Simulation summary

tetragonal SmHg2Ga2 (I4/mmm) by DFT-PBEsol => f-electron excitation energy to the unoccupied bands in the Hubbard-I approximation 6.2 eV